Computed values

We ran HISS on an O dangling bond (backed by one Hf) with Cl in place of the O near the interface of amorphous HfO2 on monolayer WSe2 (1.3 Å into the a-HfO₂ from interface 1) (remark: one site in one model; not checked against measurements) and found that its passivation reaction energy (negative if exothermic) exchanging atoms with Cl2 molecules and O2 molecules (Fermi level at mid-gap of monolayer WSe2) is -0.65 eV. When an O dangling bond (backed by one Si) with Cl in place of the O near the interface of SiO2 on Si(001) (4.0 Å into the amorphous SiO2 from interface 1) is calculated with HSE06 (remark: one site in one model; not checked against measurements), the passivation reaction energy (negative if exothermic) exchanging atoms with Cl2 molecules and O2 molecules (Fermi level at mid-gap of Si) is 0.17 eV.